We ran GGA-PBE on yttrium orthoaluminate (Imma) (+1.5% [001] uniaxial strain, lateral dimensions fixed) and found that its hole mass (harmonic mean over directions) is 0.985 m_e, its energy relative to the unstrained cell is 3.020 meV/atom and its uniaxial stress, positive in tension is 6.154 GPa.